First-principles data

r2SCAN meta-GGA run on Hf2Ga3Al (Cmmm) finished: L* (CIELAB colour) = 78, CIELAB a* = 0.00, CIELAB b* (+ yellow, − blue) = -1, metric chroma C*ab = 1
r2SCAN meta-GGA run on Ag3ZnGa (C2/m) finished: L* (CIELAB colour) = 88, CIELAB a* = -1, CIELAB b* (+ yellow, − blue) = 3, metric chroma C*ab = 3